When kesterite SnZnCu2S4 is calculated with strained cells' stresses (r2SCAN), the longitudinal elastic stiffness given to AMSET is 120 GPa.
As measured, CuGaSeS (I-42d) has an optical gap of 1.92 eV (temperature not clearly stated, probably 77 K, absorption). When CuGaSeS in Pmm2 is calculated with DFT-HSE06, the calculated energy gap is 1.26 eV.
We ran DFT-r2SCAN on monoclinic FeAs4 in P2_1/c and found that its magnetic moment is 0.00 Bohr magnetons per atom.
When beta-GaO2H is calculated with Boltzmann equation in r2SCAN, the off-diagonal share of the lattice thermal conductivity at 300 K from r2SCAN Boltzmann transport is 1.79 %, the lattice thermal conductivity anisotropy ratio κ_max/κ_min at 300 K (BTE, r2SCAN) is 1.74, the r2SCAN BTE phonon thermal conductivity κph in the direction of poorest heat conduction at 300 K is 9.86 W/m-K, the r2SCAN BTE mode-averaged phonon linewidth normalized by frequency at 300 K is 1.72 % and the r2SCAN direction-averaged lattice thermal conductivity κL at 300 K is 12.5 W/m-K.
When AlB2-type MgB2 in P6/mmm is calculated with r2SCAN+rVV10, the current spin polarization P (majority minus minority) is 0.00 %, the root mean square Fermi velocity is 9.25 10⁵ m/s, the smallest principal plasma frequency is 6.79 eV, the ρλ product is 9.2 10⁻¹⁶ Ω m², the ρλ along the best axis is 8.5 10⁻¹⁶ Ω m² and the highest ρλ among the transport axes is 11.0 10⁻¹⁶ Ω m².
When ScTa5C5 in C2/m is calculated with r2SCAN, from the optical spectrum, the conduction-electron plasma energy is 3.57 eV.
When tetragonal InMg2CuS4 in I-42m is calculated with AMSET without the carriers' screening of phonons (r2SCAN's bands fitted to HSE06's, with spin-orbit coupling), the AMSET-calculated hole mobility μh at 600 K is 3 cm²/Vs, the peak thermoelectric power factor (PF) for holes calculated with AMSET at 600 K is 8.9 μW/(cm K²), the AMSET-predicted Seebeck coefficient α at nh = 10¹⁹ cm⁻³ and T = 600 K is 553 μV K⁻¹, the ZT_max (p-type, T = 600 K, κph assumed) is 0.44, the AMSET hole mobility along the second-best axis at 600 K is 4 cm²/Vs and the hole POP scattering rate at 600 K (undoped crystal) is 248.6 per ps.
We ran DFT-r2SCAN on orthorhombic SnSr2S4 in Ama2 and found that its highest principal lattice thermal conductivity (LTC) at 300 K from an r2SCAN phonon BTE calculation is 0.59 W/m-K.
When Ba7Mo4O19 in C2/m is calculated with DFT-HSE06, the volume is 14.8 Å3/atom.
In experiments on Ho2O3 (cubic, Ia-3), the density is 8.41 g/cm³ (theoretical density). We ran r2SCAN+rVV10 on monoclinic Ho2O3 and found that its density is 9.40 g cm⁻³ and its energy above the convex hull of competing phases is 20 meV/atom.
We ran rVV10 on Sb8Se3 in R-3m and found that its volume is 31.0 Å3/atom.
We ran HSE06+D3 on CdZnPb2As4 in I-4 and found that its heat of formation is 0.02 eV per atom.